Simulation summary

r2SCAN meta-GGA predicts that Tl$_2$PbBr$_4$ (space group C2/m, No. 12) (-3.6% axial strain in the [100] direction) has a directional harmonic mean hole mass ⟨1/m$_h$*⟩⁻¹ of 0.445 mₑ.
GGA-PBEsol gives GeSi5 (space group R32) (remark: doubtful: the gap is so narrow that the bands may be inverted) a directional harmonic mean hole mass ⟨1/m$_h$*⟩⁻¹ of 0.235 mₑ.
SOGGA11 predicts that C8H6Te2 (space group P21/c) (remark: doubtful) has a directional harmonic mean hole mass ⟨1/m$_h$*⟩⁻¹ of 2.726 mₑ.
r2SCAN+D3(BJ) predicts that C$_4$H$_5$N$_3$O$_2$ (space group P1, No. 1) (+2% axial strain in the [010] direction) has a directional harmonic mean hole mass ⟨1/m$_h$*⟩⁻¹ of 1.651 mₑ, an E$_{strained}$ − E$_{unstrained}$ of 0.348 meV atom⁻¹ and a uniaxial tensile stress (negative in compression) of 0.578 GPa.
r2SCAN meta-GGA gives Ba$_2$Sr$_4$N$_3$H$_3$ (space group C2/m, No. 12) (+1% (010) biaxial strain) (remark: doubtful) a directional harmonic mean hole mass ⟨1/m$_h$*⟩⁻¹ of 2.059 mₑ.
TPSS predicts that ScGe$_3$S$_6$H$_3$ (space group R3m, No. 160) (remark: doubtful) has a directional harmonic mean hole mass ⟨1/m$_h$*⟩⁻¹ of 1.858 mₑ.
r2SCAN meta-GGA gives Hg$_3$HfSe$_2$Br$_6$ (space group P2$_1$/c, No. 14) (shear strain of +1.12% between the [100] and [010] directions) a directional harmonic mean hole mass ⟨1/m$_h$*⟩⁻¹ of 1.673 mₑ, an E$_{strained}$ − E$_{unstrained}$ of 0.158 meV atom⁻¹ and a shear component of the stress tensor of 0.142 GPa.
optB86b-vdW predicts that C8H18N2O4 (space group C2/m) (at 4 GPa) (remark: doubtful) has a directional harmonic mean hole mass ⟨1/m$_h$*⟩⁻¹ of 2.057 mₑ.
mBEEF predicts that LiCd$_2$GaS$_4$ (space group I$\bar{4}$, No. 82) (+3% (001) biaxial strain) has a directional harmonic mean hole mass ⟨1/m$_h$*⟩⁻¹ of 0.621 mₑ.
GGA-PBEsol predicts that PbZn$_5$S$_5$Se (space group P3m1, No. 156) (constrained to the HgZn$_5$S$_5$Se lattice) has a directional harmonic mean hole mass ⟨1/m$_h$*⟩⁻¹ of 0.617 mₑ.
DFT-LDA predicts that ZnO (space group P3m1) (-2.4% uniaxial strain along [11-20]) has a directional harmonic mean hole mass ⟨1/m$_h$*⟩⁻¹ of 0.453 mₑ. As measured, unstrained ZnO (P63mc) has a hole mass of 0.59 m_e (overall value).
r2SCAN+rVV10 predicts that C3H9ClSi (space group P21/m) (remark: doubtful) has a directional harmonic mean hole mass ⟨1/m$_h$*⟩⁻¹ of 1.975 mₑ.
DFT-LDA predicts that C$_{14}$H$_8$Se$_2$ (space group Pbca, No. 61) (at 4 gigapascals) has a directional harmonic mean hole mass ⟨1/m$_h$*⟩⁻¹ of 1.021 mₑ.
rVV10 gives C$_{20}$H$_{16}$ (space group P$\bar{1}$, No. 2) (remark: doubtful: the cell isn't fully relaxed) a directional harmonic mean hole mass ⟨1/m$_h$*⟩⁻¹ of 2.880 mₑ.
GGA-PBEsol predicts that Na$_4$HgP$_2$ (space group R$\bar{3}$m, No. 166) has a directional harmonic mean hole mass ⟨1/m$_h$*⟩⁻¹ of 0.729 mₑ.
r2SCAN meta-GGA predicts that MgTiIrGa (space group F$\bar{4}$3m, No. 216) has a directional harmonic mean hole mass ⟨1/m$_h$*⟩⁻¹ of 0.678 mₑ.
r2SCAN meta-GGA gives RaAs$_2$O$_6$ (space group P$\bar{3}$1m, No. 162) (+0.8% axial strain in the [1$\bar{1}$00] direction) (remark: doubtful) a directional harmonic mean hole mass ⟨1/m$_h$*⟩⁻¹ of 2.253 mₑ.
GGA-PBEsol gives Ba$_2$AgSbO$_6$ (space group I4/m, No. 87) (-2.4% axial strain in the [001] direction) (remark: doubtful: two programs disagree under PBEsol) a directional harmonic mean hole mass ⟨1/m$_h$*⟩⁻¹ of 1.316 mₑ.
r2SCAN+D4 gives C$_5$H$_{12}$N$_2$S (space group P2$_1$/c, No. 14) (at 2 gigapascals) a directional harmonic mean hole mass ⟨1/m$_h$*⟩⁻¹ of 3.086 mₑ.
HLE17 predicts that CdSiN2 (space group I-42d) (-1.2% biaxial strain in the (001) plane) has a directional harmonic mean hole mass ⟨1/m$_h$*⟩⁻¹ of 1.219 mₑ.
GGA-PBEsol gives LiBaYICl5 (space group P1) (on the lattice of LiBaBiICl5) (remark: doubtful) a directional harmonic mean hole mass ⟨1/m$_h$*⟩⁻¹ of 3.806 mₑ.
GGA-PBEsol gives Zn$_3$PbHg$_2$S$_6$ (space group P1, No. 1) (remark: doubtful) a directional harmonic mean hole mass ⟨1/m$_h$*⟩⁻¹ of 1.212 mₑ.
r2SCAN+D3(BJ)-ATM predicts that germyl chloride (space group Cmc2$_1$, No. 36) (at 2 gigapascals) (remark: doubtful) has a directional harmonic mean hole mass ⟨1/m$_h$*⟩⁻¹ of 1.111 mₑ.
r2SCAN meta-GGA predicts that Rb2SeCl6 (space group Fm-3m) has a directional harmonic mean hole mass ⟨1/m$_h$*⟩⁻¹ of 2.148 mₑ, a G$_{VRH}$ of 8.77 GPa, a VRH Young's modulus of 22.11 GPa, an elastic constant C$_{11}$ of 24.14 GPa and an elastic constant C$_{12}$ of 11.05 GPa.
HSE06 hybrid DFT gives B2 barium sulphide (at 3 gigapascals) (remark: doubtful) a directional harmonic mean hole mass ⟨1/m$_h$*⟩⁻¹ of 0.435 mₑ.
mBEEF gives Pb4GeTe5 (space group I4) (remark: doubtful) a directional harmonic mean hole mass ⟨1/m$_h$*⟩⁻¹ of 0.181 mₑ.
r2SCAN+D3(BJ) gives Ga4Al2P3As3 (space group Pm) (+3.6% uniaxial strain along [100], other dimensions held) a directional harmonic mean hole mass ⟨1/m$_h$*⟩⁻¹ of 0.200 mₑ.
mBEEF gives C$_6$H$_2$F$_4$O$_2$ (space group P2$_1$/c, No. 14) (at 1 gigapascals) (remark: doubtful) a directional harmonic mean hole mass ⟨1/m$_h$*⟩⁻¹ of 6.287 mₑ.
r2SCAN meta-GGA predicts that Mg$_8$SeTe$_7$ (space group Pmm2, No. 25) (+1.5% axial strain in the [010] direction) has a directional harmonic mean hole mass ⟨1/m$_h$*⟩⁻¹ of 0.503 mₑ, an E$_{strained}$ − E$_{unstrained}$ of 0.879 meV atom⁻¹ and a uniaxial tensile stress (negative in compression) of 0.570 GPa.
r2SCAN meta-GGA predicts that Na$_3$Sr$_3$Sb$_2$Bi (space group P$\bar{6}$2m, No. 189) has a directional harmonic mean hole mass ⟨1/m$_h$*⟩⁻¹ of 0.310 mₑ, a G$_{VRH}$ of 23.44 GPa, a VRH Young's modulus of 56.12 GPa, an elastic constant C$_{11}$ of 56.90 GPa and an elastic constant C$_{12}$ of 13.97 GPa.
GGA-PBEsol gives Zn2Si2PSb2As (space group C2) (+1.5% biaxial strain in the (001) plane) (remark: doubtful: the gap is so narrow that the bands may be inverted) a directional harmonic mean hole mass ⟨1/m$_h$*⟩⁻¹ of 0.091 mₑ.
AM05+U gives titania (space group P3$_1$21, No. 152) (remark: doubtful) a directional harmonic mean hole mass ⟨1/m$_h$*⟩⁻¹ of 1.775 mₑ. Experiment gives TiO2 (anatase, I41/amd) a hole mass of 0.8 m_e.